DFT results

AlGaGe4Sb2 [I-4] by DFT (LDA) (remark: doubtful: it includes the strain energy of another functional's geometry) → mixing enthalpy with respect to I4̄2d GaGe₂Sb and I4̄2d AlGe₂Sb 1.053 meV/atom